formula	symmetry	theory	result
Y₁₂Co₆Au	Im3̄	r²SCAN	density of states at the Fermi level with spin-orbit coupling 0.86 per eV per atom
PbSe₂	Pnnm	r2SCAN+rVV10	energy above the ground-state hull 107 meV atom⁻¹; E_coh 3.17 eV atom⁻¹; ρ 6.49 g/cm³; DFT+SOC formation energy -0.275 eV atom⁻¹
Sr4Bi6Se13	P21/m	r2SCAN+rVV10	mean Bader effective charge QB of Sr 1.53 e; mean Bader effective charge QB of Bi 1.12 e; mean Bader effective charge QB of Se -0.99 e
NiRh₄CuAl₂	P4/mmm	r²SCAN	average volume per atom 12.9 A^3/atom
Sc₂PdCuAl₄	Amm2	r²SCAN	optical reflectivity R at 450 nm 51 %; optical reflectivity R at 550 nm 56 %; optical reflectivity R at 633 nm 58 %; optical reflectivity R at 650 nm 58 %
FeCuSb₄	P2/m	r²SCAN	average Bader volume per Fe atom 13.5 Å3; average Bader volume per Cu atom 14.7 Å3; average Bader volume per Sb atom 26.3 Å3
C17H21BrO	P21	r2SCAN+SOC	valence-band spin splitting Δv 0.00 meV; spin splitting ΔCB 0.00 meV
CeIr₂Sn₂	P4/nmm	r²SCAN	density of states at the Fermi level with spin-orbit coupling 0.58 per eV per atom